DFT results

Q: What does DFT-r2SCAN give for Hf3Ti4N7 (space group R-3m, rhombohedral)?
A: The E_form is -1.89 eV per atom.

Task: estimate the DFT-PBEsol result for La2Co3Ir3Rh4 (space group Imm2, orthorhombic).
Answer: N(E) within ~0.4 eV of EF 1.439 states/eV per atom, spin polarisation near the Fermi level -31.33 %, maximum local spin moment 1.339 μB and formation energy referenced to the P6/mmm phases of LaIr3Rh2 and LaCo3Rh2 -8.195 meV per atom

Q: What does rVV10 give for a phosphorus substitutional on selenium (P_Se) (next to 4 Hg) in ordered Mg0.6Hg0.4Se (space group I-4m2, tetragonal) (sublattice concentration 1/25) (remark: doubtful: it includes the strain energy of another functional's geometry)?
A: The substitution energy is 1.24 eV.

Q: What does r2SCAN-L give for Ru7Rh5 (space group P-6m2)?
A: The E_form is 0.00 eV per atom.